r²SCAN predicts that a N atom occupying an O lattice site (NO) (next to 2 Ge) in AlYGeO5 [No. 55] (substitution level 1/20) has a calculated widest gap near the Fermi level of 3.618 eV and a calculated gap between filled and empty levels of 0.848 eV.
N12 predicts that Ti2ZrHfMg4O12 [No. 146] has a hole mass (harmonic mean over directions) of 2.396 m_e and an energy of mixing from Mg2ZrTiO6 and Mg2HfTiO6 in the R3 structure of 0.567 meV/atom.
GGA-PBEsol predicts that Pb substituting for Sb (site 1 of 2) in Sc8BiSb5 [I-4] (1 in 10) has a substitution energy of 1.06 eV.
HSE gives a neutral Si vacancy in Zr5TaSi4 [P4/m] (30-atom cell) a density of states within about 0.4 eV of the Fermi level of 0.556 states/eV per atom.